First-principles data

(001)-oriented CaAuGa surface (space group Pnma), terminated by Ca over Au / DFT-r2SCAN / surface energy: 1.08 J/m²
KBiP2S7 (space group P21/c), (100) surface, ending in KS2 over S / r²SCAN+rVV10 / surface energy: 0.24 J/m²
(10-1)-oriented InSb2S4Cl surface (space group C2/m), terminated by SCl over Sb / r²SCAN+rVV10 / surface energy: 0.23 J/m²
(310)-oriented Nb21S8 surface (space group I4/m), terminated by Nb over Nb and Nb / DFT-r2SCAN / surface energy: 1.80 J/m²
(101)-oriented tetragonal Nb4N3 surface, terminated by a half layer of Nb over NbN / DFT-r2SCAN / surface energy: 2.62 J/m²
(100)-oriented K2Na(NH2)3 surface (space group P42/m), terminated by a half layer of K over Na / DFT-r2SCAN / surface energy: 0.30 J/m²
Pt5ZnAs (space group P4/mmm), (100) surface, ending in half a plane of Pt2Zn over Pt3As / DFT-r2SCAN / surface energy: 1.71 J/m²
(001)-oriented TbBi2O4Br surface (space group P4/mmm), terminated by a half layer of Br over Bi / DFT-r2SCAN / surface energy: 0.36 J/m²
BaWO4 (barium tungsten oxide) (space group P21/c), (001) face, terminated by O over 2 O / DFT-r2SCAN / surface energy: 0.47 J/m²
CeN (space group Fm-3m), (110) surface, ending in CeN over CeN / DFT-r2SCAN / surface energy: 1.55 J/m²
YAgS2 (space group Pnma), (100) surface, ending in S over Y / DFT-r2SCAN / surface energy: 0.57 J/m²
(101)-oriented stannite CuZn2GaSe4 surface, terminated by a half layer of Cu over Se / DFT-r2SCAN / surface energy: 0.52 J/m²
(0001)-oriented hcp hafnium metal surface, terminated by Hf over Hf / DFT-r2SCAN / surface energy: 1.95 J/m²
stannite Cu2CdGeSe4 (space group I-42m), (001) surface, ending in half a plane of Cu over 2 Se / DFT-r2SCAN / surface energy: 0.31 J/m²
(100)-oriented K2MoO3S surface (space group C2/m), terminated by K over O / DFT-r2SCAN / surface energy: 0.27 J/m²
(21-30)-oriented CsScCl3 surface (space group P63/mmc), terminated by a half layer of Cl over Cl (out of CsCl), Cs (out of CsCl), a half layer of Cl and 2 Sc / r²SCAN+rVV10 / surface energy: 0.25 J/m²